Ca₃LaZn₈ in P3m1 / DFT (r2SCAN) (remark: metallic, and in good metals electrons carry most of the heat) / bulk over shear modulus 1.69 / longitudinal sound speed 4.27 km/s / transverse sound speed 2.46 km/s / mean sound speed 2.73 km/s / Debye temperature 300 K / minimum lattice thermal conductivity 0.70 W/(m K)
LaYAgAu in F4̄3m / DFT (r2SCAN) (remark: metallic, and in good metals electrons carry most of the heat) / bulk over shear modulus 3.76 / longitudinal sound speed 3.36 km/s / transverse sound speed 1.49 km/s / mean sound speed 1.68 km/s / Debye temperature 170 K / minimum lattice thermal conductivity 0.41 W/(m K)